Calculated properties

| formula | space group | system | expt. | theory | remark | formation energy from the elements [eV per atom] |
|---|---|---|---|---|---|---|
| Ti2TaVMo2 | Imm2 | m/n superlattice, m = 1, n = 1 | - | GGA-PBE | doubtful: it includes the strain energy of another functional's geometry | 0.11 |
| ZrSnSSe3 | P3m1 | 1 + 1 superlattice | - | SevenNet-l3i5+D3(BJ) (machine-learned potential) | - | -0.92 |
| Nb2Re | Fmmm | - | - | r²SCAN | - | -0.18 |
| wurtzite ZnSe | P63mc | - | ZnSe (F-43m): formation enthalpy = -163 kJ/mol (298 K) | LDA | - | -0.65 |
| FeCoB2 | Pmma | m/n superlattice, m = 1, n = 1 | - | GGA-PBE | - | -0.37 |
| TiRuNiAl | P4mm | - | - | WC | - | -0.68 |
| Sn2CSi | P-4m2 | - | - | r²SCAN | - | 0.65 |
| Ti4CoNiCu2 | P4mm | m/n superlattice, m = 1, n = 1 | - | PET-OMat-S (machine-learned potential) | - | -0.20 |
| AlGaAsSb | Pm | m/n superlattice, m = 1, n = 1 | - | AM05 | doubtful: it includes the strain energy of another functional's geometry | -0.21 |
| Fe4Sb2TeSe | P-6m2 | 2 + 2 superlattice | - | GGA-PBEsol | - | -0.03 |
| KNaTaNbO6 | R3 | m/n superlattice, m = 1, n = 1 | - | RPBE | doubtful: it includes the strain energy of another functional's geometry | -2.43 |
| Mg3Sb2As4 | P-43m | - | - | rVV10 | - | -0.11 |
| Cd4BiAsCl2 | P3m1 | 2 + 2 superlattice | - | PET-MAD-S 1.6 (machine-learned potential) | - | -0.41 |
| Cu2ZnSnSe2S2 | C2 | m/n superlattice, m = 1, n = 1 | - | MS2 | doubtful: it includes the strain energy of another functional's geometry | -0.38 |
| LuTlPI | - | nanosheet | - | r²SCAN | doubtful: it includes the strain energy of another functional's geometry | -1.13 |
| Ag2CuSn | Pm | - | - | GGA-PBEsol | - | 0.01 |
| ZrTiTa2W2 | Pmna | m/n superlattice, m = 2, n = 2 | - | GGA-PBE | doubtful: it includes the strain energy of another functional's geometry | 0.17 |
| In3PSb2 | P3m1 | - | - | PET-OMAD-S (machine-learned potential) | - | -0.07 |
| Ti4GaSn | P-6m2 | m/n superlattice, m = 1, n = 1 | - | GGA-PBEsol | - | -0.41 |
| PdNiSiGe | P2_1 | m/n superlattice, m = 2, n = 2 | - | SCAN | doubtful: it includes the strain energy of another functional's geometry | -0.43 |
| wurtzite aluminum antimonide | P6_3mc | - | AlSb (cubic, F-43m): formation enthalpy = -50.2 kJ/mol (298 K) | GGA-PBE | - | -0.17 |
| BaAuBi | P6_3/mmc | - | - | optB88-vdW | - | -0.86 |
| MgCdZn2O4 | Pm | m/n superlattice, m = 2, n = 2 | - | GGA-PBE | doubtful: it includes the strain energy of another functional's geometry | -1.53 |
| ScBiSe2Te | - | nanosheet | - | PBE+D3(BJ) | - | -0.87 |
| BaSrPt2As2 | P-6m2 | m/n superlattice, m = 4, n = 4 | - | PET-OMAD-S (machine-learned potential) | - | -0.96 |
| Ti2CoCu | P4/nmm | - | - | GGA-PBE | - | -0.14 |
| CdTiCSe | Pmm2 | - | - | LDA | - | -0.05 |
| Mg3P2 | Pn-3m | - | Mg3P2 (Ia-3): formation enthalpy = -464.42 kJ/mol (298 K) | MACE-MPA-0+D3(BJ) (machine-learned potential) | - | -0.48 |
| AgAuCu2Sn2 | I4mm | 1 + 1 superlattice | - | GGA-PBEsol | - | -0.05 |
| GaAlSiO | P3m1 | - | - | GGA-PBEsol | - | -0.50 |
| MgZnSn2O6 | Pm | m/n superlattice, m = 1, n = 1 | - | GGA-PBEsol | - | -1.75 |
| Mg3SSe2 | I-4m2 | - | - | PET-OMat-S (machine-learned potential) | - | -1.30 |